First-principles data

* Cu2MoS4 [P-42m], Cl on S's site: r2SCAN+rVV10 with HSE06 band edges (+1/0) level relative to the valence band maximum 1.02 eV, (+1/0) level's depth below the conduction band minimum 0.80 eV
* CaTa2O(P4O13)(P2O7) [C2/m, no. 12], Ca self-interstitial: r2SCAN with HSE06 band edges (remark: further charges may be stable) zero-phonon energy for hole capture at a centre of charge +1 3.57 eV, reorganisation energy λ for hole capture by a centre of charge +1 0.94 eV, average vibrational quantum for hole capture by a center of charge +1 129 meV, classical activation energy for non-radiative capture of a hole by the defect with charge +1 1.84 eV, emission peak energy for radiative hole capture in charge state +1 2.63 eV, spectral width of the emission at T = 300 K (h⁺ capture, initial q = +1) 0.82 eV
* Bi3ScS6 [R-3, no. 148]: r2SCAN+rVV10 mean atomic volume 26.0 A^3/atom
* α-aluminium fluoride, O atom occupying a F lattice site: HSE06 free-to-bound emission linewidth at 300 K (electron capture in charge state 0) 0.96 eV